Calculated properties

With PBEsol on r2SCAN geometries, we obtain for interstitial sodium at a coherent (111) twin boundary in BN (F-43m, cubic) (rotational twin, charge state +1) (remark: not checked against measurements) a segregation energy (on the lowest site in the fault, negative if bound, from the side of the polar fault on which the guest's energy is lower) of -1.931 eV.
With PBEsol, we obtain for zinc-blende-type GaN alloyed with Hf, with cation-site fractions of 12.5% Hf and 4.17% compensating vacancies (stress-free, Ga40Hf6N48 SQS supercell, one configuration) (remark: not checked against measurements) a lattice constant a of 4.536 Å.
Calculations on an O atom (bonded to 2 In and 2 Zn; 3.78 Å from the defect) at an O vacancy (charge 0; the missing O was bonded to 1 Ga and 2 Zn; nearest metals Ga at 1.6 Å, Zn at 1.7 Å, Zn at 1.7 Å, Zn at 3.0 Å and Zn at 3.2 Å) in amorphous InGaZnO_x (In/Ga/Zn molar ratio 5/1/3) with HSE06 on r2SCAN geometries (remark: such values missed their lab check; a learned potential made the glass) yield a quadrupole coupling C_Q of ¹⁷O of 1.09 MHz.
Calculations on splitting of chemisorbed CH3CH(CH3)O into adsorbed CH3C(CH3)O and a hydrogen adatom on Si-terminated C54-type TiSi2(111) with rev-vdW-DF2 (remark: this method missed its lab check) yield an activation barrier from the adsorbed reactant of 1.33 eV.
With optB88-vdW on rev-vdW-DF2 geometries, we obtain for an ordered monolayer of the alkyne C6H10 (Si-H* + R-C≡CH → Si-CH=CHR*, R = butyl) on H–Si(111) (one H on each surface Si) (2-molecule cell, 3.91 molecules/nm²) (remark: this kind of calculation missed its lab check; such changes were mostly too negative) a change in work function on coating (the step in the vacuum level, with no band bending) of -1.02 eV.
Calculations on a surface Al atom (bonded to 5 O, and to N of the adsorbate; 1.8 Å below the adsorbate-free surface's top heavy atom) beside intact adsorbed NMe3 on amorphous Al2O3 surface with OH at an areal density of 7.2 nm⁻² (adsorption density 0.90 nm⁻²) with r2SCAN+rVV10 (remark: one small patch, and a learned potential made the glass; the surface is metastable, as it has a lower form) yield a shortest bond length Al-O of 1.83 Å, a longest bond length Al-O of 2.23 Å and a bond length Al-N (to the adsorbate) of 2.10 Å.
With HISS, we obtain for an interstitial O2 molecule in amorphous In-Ga-Zn oxide (In:Ga:Zn = 2:1:2) (relative to gas-phase O2 with the Fermi level at the bottom of the conduction band, in the configuration beside a void that for defect charge 0 is triplet O2, one oxygen atom bonded to zinc at 2.45 Å and the other to no metal) (remark: a learned potential made the glass; not checked against measurements, and a related check on crystals missed; without dispersion; one site in one model) a formation energy (charge -1) of 0.35 eV and a formation energy (charge -2) of -0.30 eV.
Calculations on the reaction AsH3(g) → AsH2* + H* (dissociative adsorption; AsH2 goes to the Al atom and H to the As atom) at two bonded surface atoms (bare Al and bare As) on clean AlAs (110) (surface cell area 1.36 nm²) with transition-state theory on rev-vdW-DF2//r2SCAN+rVV10 (remark: r2SCAN+rVV10 missed its lab check on barriers; a higher saddle may lie on the way) yield a log10 of the rate of crossing the barrier in s⁻¹ (from the gas at 1 Torr, per free site, 400 °C) of 0.1, a log10 of the rate of crossing the barrier in s⁻¹ (from the gas at 1 Torr, per free site, 550 °C) of 0.7, a log10 of the rate of crossing the barrier in s⁻¹ (from the gas at 1 Torr, per free site, 700 °C) of 1.1, a log10 of the rate constant of crossing the barrier in s⁻¹ (from the adsorbed state, 400 °C) of 5.9, a log10 of the rate constant of crossing the barrier in s⁻¹ (from the adsorbed state, 550 °C) of 7.2 and a log10 of the rate constant of crossing the barrier in s⁻¹ (from the adsorbed state, 700 °C) of 8.1.
With rev-vdW-DF2, we obtain for adsorbed CH3C(C)CHC(C)CH2 on Ru(10-15) (remark: this method missed its lab check) a formation energy (against CH4(g) and H2(g)) of 4.29 eV.
Calculations on Si diffusing by the vacancy mechanism in Ta (Im-3m, cubic) (substitutional on the Ta site, paired with V_Ta) with optB86b-vdW on r2SCAN geometries (remark: the same calculation in r2SCAN missed its lab check on differences between solutes) yield an activation energy of diffusion with equilibrium vacancies of 3.53 eV and an activation energy of diffusion at a fixed vacancy concentration of 0.34 eV.
With CCSD(T)//ωB97X-D3(BJ), we obtain for the gas-phase ion-pair dissociation e⁻ + PHBr2 → PHBr⁺ + Br⁻ + e⁻ (remark: not checked against measurements) a thermochemical threshold energy at 0 K of 8.24 eV.
With r2SCAN+rVV10//rev-vdW-DF2, we obtain for the reaction 4 RhAl(s) + Rh(acac)3(g) → 2 Al2O3(s) + 5 Rh(s) + 39/4 C(s) + 21/4 CH4(g) (acac: acetylacetonate) (remark: this method missed its lab check, putting depositions too far uphill) an electronic reaction energy of -16.88 eV, a reaction free energy with each gas at 1 bar (200 °C) of -18.96 eV, a reaction free energy with each gas at 1 bar (300 °C) of -19.31 eV and a reaction free energy with each gas at 1 bar (400 °C) of -19.63 eV.
With r2SCAN+rVV10, we obtain for wurtzite Al0.83Sc0.17N with In on 16.7% of the cation sites (stress-free, one quasi-random Al32Sc8In8N48 cell, single domain) (remark: not checked against measurements) a piezoelectric constant e33 of 1.71 C/m², a piezoelectric constant e31 of -0.65 C/m², a piezoelectric constant e15 of -0.34 C/m² and a piezoelectric constant e31,f of a clamped film of -1.37 C/m².
Calculations on P at the coincidence interface of Cu(111) with O-terminated α-quartz SiO2(0001) (one solute atom per 0.66 nm², matched at 4:1 surface cells, rotated by 0°, SiO2 strained by 2.8% and 2.8%) with r2SCAN (remark: not checked against measurements; an idealized interface, with no sites tried inside the SiO2) yield a segregation energy from a substitutional site in bulk Cu (negative if bound) (most stable site) of -0.99 eV.
With r2SCAN+rVV10, we obtain for rock salt AlN with Mg on 8.33% of the cation sites and Si on 8.33% of the cation sites (stress-free, one quasi-random Al40Mg4Si4N48 cell) (remark: not checked against measurements) a lattice constant a of 4.041 Å.
With HISS, we obtain for an interstitial N2 molecule in amorphous In-Ga-Zn oxide (In:Ga:Zn = 3:1:1) (cavity-adjacent position occupied in the 0 charge state by molecular N2, with a 2.47 Å Zn–N bond and the second N uncoordinated by metal, εF at the CBM, chemical potential taken from N2 gas) (remark: a learned potential made the glass; not checked against measurements; without dispersion; one site in one model) a formation energy (charge 0) of 1.35 eV.